First-principles data

When a neutral Se interstitial in ordered Hf$_{0.25}$Zr$_{0.75}$Se$_{1.5}$Te$_{0.5}$ (space group P3m1) (supercell size: 36 atoms, reference: pure elements) is calculated with r2SCAN+D3(BJ), the defect formation energy is 1.60 eV.

When WSSe (space group P$\bar{6}$m2) is calculated with r2SCAN+D3(BJ), the volume is 19.2 Å3/atom.

When Zn substituting for Ga (site 2 of 2) in In3GaO6 (space group R-3) (1 in 4) is calculated with PBEsol, the ΔE$_{sub}$ is 3.09 eV.

When ordered Sn$_{0.125}$Ge$_{0.25}$Si$_{0.625}$ (space group P$\bar{4}$2m) is calculated with PET-OMAD-S (machine-learned potential), the formation energy per atom is 0.07 eV/atom.